Computed values

crystal; system; theory; remark; net spin moment of the cell [μB]; largest spin moment on one atom [μB]
cubic perovskite RbCaH3; Y-on-Ca substitution (YCa), 7.14% Y-doped; PBEsol; doubtful; 0.250; 0.042